When monoclinic Al9TaTi2 in C2/m is calculated with PET-MAD-S 1.6 (machine-learned potential), the compression modulus is 106 GPa.
When tetragonal Ni6Fe6CoMn3 in I4mm is calculated with MEAM (force field), the compression modulus is 174 GPa.
When monoclinic Ni6PdFe2 in C2/m is calculated with DFT-PBEsol, the compression modulus is 218 GPa.
We ran DFT (LDA) on cubic Ga4Ni4Ru3FeMn4 in P-43m and found that its compression modulus is 228 GPa.
When Ga3As2N in Cmc21 is calculated with DFT-PBEsol, the compression modulus is 95 GPa.
When orthorhombic Ga3Tl6ZrHf2 in Fmmm is calculated with DFT-PBEsol, the compression modulus is 84 GPa.
When Bi2SbAs5Te6 in Pm is calculated with MACE-MPA-0 (machine-learned potential), the compression modulus is 30 GPa.
We ran DFT-PBEsol on Ni4SnSiO8 in F-43m and found that its compression modulus is 195 GPa.
When Nb5Mn in P4/mmm is calculated with DFT-PBEsol, the compression modulus is 196 GPa.
We ran DFT-r2SCAN on Ca2YAgSe4 in P2/m and found that its compression modulus is 58 GPa.
When orthorhombic Pd3La3Cd2Li in Amm2 is calculated with PET-OMAD-S (machine-learned potential), the compression modulus is 66 GPa.
We ran DFT-PBEsol on tetragonal ZnCo4Hf5 in P4/mmm and found that its compression modulus is 154 GPa.
We ran HISS on rhombohedral Al2Zr2Si2C5 in R-3m and found that its compression modulus is 215 GPa.
When TaCuGe in Pnma is calculated with PET-OMAD-S (machine-learned potential), the compression modulus is 167 GPa.
When Pt2Ni3Cu in P4/mmm is calculated with DFT-r2SCAN (remark: doubtful), the compression modulus is 214 GPa.
We ran DFT-HSE06 on tetragonal Ti2Zr5N7 in I4/mmm and found that its compression modulus is 273 GPa.
We ran PET-OMat-S (machine-learned potential) on Ti4TaCo5 in P4/mmm and found that its compression modulus is 159 GPa.
When hexagonal Zr2BTe in P63/mmc is calculated with DFT-r2SCAN, the compression modulus is 122 GPa.
When cubic SrSiS3 in Pm-3m is calculated with SevenNet-l3i5 (machine-learned potential), the compression modulus is 64 GPa.
We ran DFT-PBEsol on Ba2AgSi in R3m and found that its compression modulus is 15 GPa.
We ran PET-OMat-S (machine-learned potential) on ScAgZn2 in F-43m and found that its compression modulus is 83 GPa.
When orthorhombic PtCo2W in Cmcm is calculated with MACE-MPA-0 (machine-learned potential), the compression modulus is 288 GPa.
When monoclinic AlCa2GeP in P21/m is calculated with PET-OMat-S+D3(BJ) (machine-learned potential), the compression modulus is 53 GPa.
We ran MACE-MPA-0 (machine-learned potential) on rhombohedral PtNi4U in R3m and found that its compression modulus is 175 GPa.
We ran DFT-r2SCAN on rhombohedral NbRbI6 in R-3 and found that its compression modulus is 9 GPa.
We ran PET-OMat-S (machine-learned potential) on Hg3ZnSe4 in I-42m and found that its compression modulus is 45 GPa.
When orthorhombic Sc2S2Te in Immm is calculated with DFT-PBEsol, the compression modulus is 53 GPa.
We ran DFT-PBEsol on orthorhombic GaNi2Ca2C in Immm and found that its compression modulus is 84 GPa.
When tetragonal GaZnTiHf in I-4m2 is calculated with PET-OMAD-S (machine-learned potential), the compression modulus is 115 GPa.
We ran DFT-PBEsol on ferroelectric LiTaO3 in R3c and found that its compression modulus is 132 GPa. In experiments on LiTaO3 (R3c), the bulk modulus is 125.9 GPa (single crystal, 298 K, constant E, Reuss value from measured single-crystal elastic constants).
When monoclinic Au2AgRbSe2 in C2/m is calculated with PET-OMat-S+D3(BJ) (machine-learned potential) (remark: doubtful: it relaxed to a cell whose proportions differ from the given one's by over 8%), the compression modulus is 17 GPa.
When Co2AgCu4 in R3m is calculated with EAM (force field), the compression modulus is 126 GPa.